LaYV2O8 [I-4m2]
functional: HSE03
calculated bandgap energy: 4.21 eV

Al4SbPBi2 [I-4]
functional: r2SCAN+SOC
directionally averaged hole effective mass (harmonic mean): 0.148 m₀

Mg2Pd3Sb [P-3m1], (0001)-plane biaxial strain: -2.4%
functional: HSEsol
DOS near E_F (about ±0.2 eV): 0.286 states/eV per atom
strain energy: 14.25 meV atom⁻¹
⟨σ_∥⟩ (tension positive): -6.095 GPa

TlCdSbCl6 [P312]
functional: DD-PBE0
calculated direct band gap: 4.820 eV

Na2NiPd2 [C2/m]
functional: DFT (PBEsol)
DOS near E_F (about ±0.4 eV): 1.143 states/eV per atom
spin polarization ratio near the Fermi energy: -34.95 %
max. Γ phonon freq. (computed cell): 290.8 cm^-1
largest on-site spin moment: 0.443 Bohr magnetons
alloy formation enthalpy from the Immm parent compounds Na2Pd3 and Na2Ni3: -9.868 meV atom⁻¹

LaTaPO [P4/nmm]
functional: DFT (PBEsol)
remark: without LO-TO splitting
highest optical phonon frequency at Γ: 452 cm^-1

BaIn2PbO6 [R-3]
functional: MACE-MPA-0 (machine-learned potential)
G_VRH: 30.50 GPa
Hill-averaged Young's modulus: 80.51 GPa
elastic constant C11: 160.0 GPa
elastic constant C12: 66.85 GPa
elastic constant C13: 32.33 GPa
elastic constant C33: 109.9 GPa

indium sulfide bromide [C2/m]
functional: r2SCAN+rVV10
E_f: -0.98 eV atom⁻¹

CoAg5 [P4/mmm]
functional: PBEsol+SOC
magnetic moment per atom: 0.29 μB/atom

Sn2Hg2ZnS5 [I-4m2]
functional: SCAN+rVV10
remark: doubtful: it includes the strain energy of another functional's geometry
E_f: -0.30 eV atom⁻¹

RhPSe [P213]
functional: OFR2
calculated direct band gap: 1.591 eV

Mg2CuAlSe4 [I-42m], (100)-plane biaxial strain: +3%
functional: HSE06 hybrid DFT
lattice constant c: 11.83 Å
ρ_calc: 3.841 g/cm3
average nearest-neighbor distance: 2.469 Å
minimum first-shell coordination distance d_min of Se: 2.416 Å
maximum distance from Se to its first-shell neighbors: 2.585 Å
out-of-plane strain ε_⊥ for the (100) orientation: -3.985 %

Hf4TiS6Se4 [P3m1], uniaxial strain ε = +1% along [1-100]
functional: r2SCAN+D3(BJ)
strain energy: 0.934 meV atom⁻¹
uniaxial tensile stress (negative in compression): 1.306 GPa

RhNi [P4/mmm]
functional: r2SCAN+rVV10
DOS near E_F (about ±0.2 eV): 1.446 states/eV per atom
mean magnitude of the group velocity on the Fermi surface: 3.482 10⁵ m/s

Ti2WRh3 [P4/mmm]
functional: r2SCAN meta-GGA
DOS near E_F (about ±0.2 eV): 0.838 states/eV per atom
direction-averaged ω_p: 5.921 eV
ab-plane unscreened plasma frequency: 5.837 eV
intraband plasma frequency ω_p (E ∥ c): 6.085 eV
orientationally averaged ρλ figure of merit: 7.461 10⁻¹⁶ Ω m²
basal-plane ρλ: 7.310 10⁻¹⁶ Ω m²

Pb2GeSn [Pmm2], at 3 GPa
functional: mBEEF
DOS near E_F (about ±0.2 eV): 0.206 states/eV per atom

Hf3NbN3 [R3m]
functional: r2SCAN meta-GGA
ρ_calc: 12.24 g/cm3
average nearest-neighbor distance: 2.223 Å
unit-cell parameter a: 3.181 Å
lattice constant c: 31.13 Å
average distance from the Nb site to its 6 nearest neighbors: 2.234 Å

scheelite SrWO4 [I41/a], +1.5% uniaxial strain along [110]
functional: HSE06+BSE
lowest direct exciton binding energy: 1.797 eV
first bright exciton energy E_X: 4.583 eV
refractive index at 589 nm including excitonic effects: 1.946
experiment: unstrained SrWO4 (I41/a): refractive index = 1.8719 (at 589 nm, along c)

KAuO2 [Cmcm]
functional: revTPSS
remark: doubtful: it includes the strain energy of another functional's geometry
E_f: -0.75 eV atom⁻¹

NaCaBi [F-43m]
functional: DFT-LDA
directionally averaged hole effective mass (harmonic mean): 1.678 m₀
G_VRH: 15.40 GPa
Hill-averaged Young's modulus: 39.41 GPa
elastic constant C11: 50.99 GPa
elastic constant C12: 19.19 GPa

monoclinic GaTe [C2/m], +4.5% uniaxial strain along [010]
functional: WC
calculated bandgap energy: 0.56 eV
experiment: unstrained GaTe (C2/m): band gap = 1.66 eV (298 K)

Ir2RhCu [Pmm2]
functional: PET-OMat-S (machine-learned potential)
mean atomic volume: 13.8 Å3/atom

Al2S2Se [Immm]
functional: mTASK
calculated bandgap energy: 2.43 eV

ordered AlP0.2As0.8 [I-4]
functional: DFT (PBEsol)
ε(0): 11.3